compound & space group & theory & real part of the dielectric function at 633 nm & optical dielectric constant (imaginary part, 633 nm) \\
\hline
orthorhombic Ga5Sc3 & Cmcm & r2SCAN & -1.2 & 19 \\